DFT results

ThCo$_5$ in P6/mmm by r2SCAN → N(E$_F$) with SOC 0.97 per eV per atom